Computed values

Task: estimate the DFT-LDA result for CNNbTa (space group P3m1) (remark: doubtful: it includes the strain energy of another functional's geometry).
Answer: E_form -1.08 eV/atom

Q: What does PET-OMat-S (machine-learned potential) give for CoRuSi4 (space group R-3m)?
A: The E_form is -0.35 eV/atom.